Calculated properties

Task: estimate the WC result for lanthanum manganese gallium germanide (La3MnGa3Ge2) (P-62m) (remark: not the ground state; doubtful: it includes the strain energy of another functional's geometry).
Answer: formation enthalpy -0.61 eV atom⁻¹

Task: estimate the DFT-PBEsol result for magnesium hafnium platinum antimonide (MgHfPt2Sb2) (I-42d).
Answer: formation enthalpy -0.87 eV atom⁻¹

Task: estimate the DFT (LDA) result for barium lanthanum oxide (Ba3LaO4) (C2/m) (remark: doubtful: it includes the strain energy of another functional's geometry).
Answer: formation enthalpy -3.01 eV atom⁻¹

Task: estimate the DFT-r2SCAN result for K2MoCl4Br2 (C2/m).
Answer: formation enthalpy -1.60 eV atom⁻¹

Q: What does DFT-r2SCAN give for FrAgSnCl2F4 (C2)?
A: The formation enthalpy is -2.12 eV atom⁻¹.

Task: estimate the AM05 result for Ba2Sr2Se3Te (Pmmm) (remark: doubtful: it includes the strain energy of another functional's geometry).
Answer: formation enthalpy -1.90 eV atom⁻¹

Task: estimate the DFT-r2SCAN result for the Ti-Ag-Au compound Ti2AgAu3 (Imma).
Answer: formation enthalpy -0.31 eV atom⁻¹

Task: estimate the DFT-r2SCAN result for PdNiSb4 (P21/c).
Answer: formation enthalpy -0.24 eV atom⁻¹

Task: estimate the DFT-r2SCAN result for nickel arsenide (Ni5As2) (Ibam).
Answer: formation enthalpy -0.21 eV atom⁻¹
As measured, Ni5As2 (P63cm) has a formation enthalpy of -251.1 kJ/mol, or -0.37178 eV/atom (single crystal, 298.15 K).

Task: estimate the DFT-r2SCAN result for the V-Co-Ga compound VCo4Ga3 (I4/mmm).
Answer: formation enthalpy -0.26 eV atom⁻¹

Q: What does PET-MAD-S 1.6 (machine-learned potential) give for hafnium niobium molybdenum carbide (Hf4NbMoC6) (Amm2)?
A: The formation enthalpy is -0.71 eV atom⁻¹.

Task: estimate the vdW-DF3-opt1 result for Rb6Tl3As2P (C2).
Answer: formation enthalpy -0.30 eV atom⁻¹

Q: What does SevenNet-0 (machine-learned potential) give for ordered Mg0.8Zn0.2Y (P4/mmm)?
A: The formation enthalpy is -0.16 eV atom⁻¹.

Q: What does mBEEF give for SnSi2Ge3 (C2221)?
A: The formation enthalpy is 0.06 eV atom⁻¹.

Q: What does DFT-r2SCAN give for the Mg-Sc-Mn compound MgSc2Mn (P4/mmm) (remark: doubtful: it includes the strain energy of another functional's geometry)?
A: The formation enthalpy is 0.02 eV atom⁻¹.

Task: estimate the PET-OMat-S (machine-learned potential) result for Sr3Au6Zn3AlGa2 (F222).
Answer: formation enthalpy -0.58 eV atom⁻¹

Task: estimate the SevenNet-l3i5 (machine-learned potential) result for AcLaTl2Te3Se (Pm).
Answer: formation enthalpy -1.24 eV atom⁻¹

Task: estimate the DFT (LDA) result for the Ti-Co-Al compound Ti2CoAl (R3m) (remark: doubtful: it includes the strain energy of another functional's geometry).
Answer: formation enthalpy -0.14 eV atom⁻¹

Task: estimate the vdW-DF2 result for a two-dimensional crystal of LaHBr2 (P63/mmc) (1 layer).
Answer: formation enthalpy -1.88 eV atom⁻¹

Q: What does DFT-r2SCAN give for In4SbSe3 (I4/mmm)?
A: The formation enthalpy is -0.47 eV atom⁻¹.

Q: What does DFT-r2SCAN give for sodium silver iodide (Na4AgI5) (R-3m)?
A: The formation enthalpy is -1.35 eV atom⁻¹.

Q: What does DFT-PBEsol give for In3GaTeSeS2 (Pm)?
A: The formation enthalpy is -0.42 eV atom⁻¹.

Q: What does DFT-r2SCAN give for Lu3Sc3Se4S4 (P-1)?
A: The formation enthalpy is -2.14 eV atom⁻¹.

Task: estimate the optPBE-vdW result for barium magnesium titanium oxide (BaMg2Ti2O7) (Cmm2) (remark: doubtful: it includes the strain energy of another functional's geometry).
Answer: formation enthalpy -3.16 eV atom⁻¹